crystal & space group & case & theory & remark & result & observed \\
\hline
PtRhAl4 & P4/mmm & +1.5% uniaxial strain along [100] & LDA & - & density of electronic states g(E) within roughly 0.2 eV on either side of the Fermi level 0.424 states/eV per atom & - \\
HfWTi2O8 & Cmmm & -3% uniaxial strain along [100] & HSEsol & - & calculated band gap 0.00 eV & - \\
LiHTa2O6 & R3 & at 10 GPa & r2SCAN & - & average volume per atom 9.2 Å3/atom & - \\
Li2TaNbO6 & Pmm2 & - & MACE-MPA-0 (machine-learned potential) & - & average volume per atom 13.0 Å3/atom & - \\
fcc copper & - & at 10 GPa & PBEsol & - & calculated band gap 0.00 eV & Cu (Fm-3m) at ambient pressure: band gap = 0 eV (a metal, no gap) \\
Sb2Se3 & Pnma & - & PBE+D3(BJ) & - & longest Se bond length in the first coordination shell 2.792 Å & - \\
SiSn & Imm2 & - & PET-OMAD-S (machine-learned potential) & - & compression modulus 53 GPa & - \\
Pd6GeSi2 & P-6 & at 9 GPa & SCAN & - & density of electronic states g(E) within roughly 0.2 eV on either side of the Fermi level 0.209 states/eV per atom & - \\
wurtzite SiGe & - & started as wurtzite & rVV10 & doubtful: it includes the strain energy of another functional's geometry & ΔE (vs. P63mc phase) 2.55 meV per atom & - \\
CoNiGeSi & Pmn2_1 & - & LDA & - & formation enthalpy -0.51 eV per atom & - \\
rhodochrosite (manganese(II) carbonate) & R-3c & +1% biaxial strain in the (10-10) plane & PBEsol & - & calculated Eg^dir 2.145 eV & - \\
Hg4MgSeTe4 & I-4 & - & r2SCANh & - & calculated band gap 0.50 eV & - \\
Al4SeS3 & P3m1 & - & PBE0@PBE & - & calculated band gap 2.71 eV & - \\
Ag5CuSn2 & P2_1/m & - & PBEsol & - & density of electronic states g(E) within roughly 0.4 eV on either side of the Fermi level 0.253 states/eV per atom & - \\
GaAl2N3 & Cm & Cm order with 39% unlike pairs & PET-OMAD-S (machine-learned potential) & - & average volume per atom 10.8 Å3/atom & - \\
SnSiO4 & C222_1 & - & PBE & - & me* 0.58 m_e & - \\
CaHfO2F2 & R3m & - & SevenNet-l3i5 (machine-learned potential) & - & formation enthalpy -3.60 eV per atom & - \\
NaAlSi & P4/nmm & - & PBE & doubtful & density of electronic states g(E) within roughly 0.2 eV on either side of the Fermi level 0.133 states/eV per atom & - \\
cadmium(II) chloride & - & two-dimensional (2D) nanosheet & PBE & - & electron affinity χ 4.16 eV & - \\
Ta2Se5 & Cmmm & - & PET-MAD-S 1.6 (machine-learned potential) & - & average volume per atom 28.3 Å3/atom & - \\
NaLaRuTaO6 & F-43m & - & PBEsol & - & average volume per atom 12.1 Å3/atom & - \\
lead metastannate & Amm2 & +1.5% biaxial strain in the (010) plane & LDA & without LO-TO splitting & highest Γ-point phonon frequency 626 cm^-1 & - \\
H12CrAs4Cl2I & C2/m & - & PBEsol & doubtful & me* 1.31 m_e & - \\
Sr2ZrRuO6 & P4/mmm & started as P4/mmm & PBE & - & average volume per atom 13.5 Å3/atom & - \\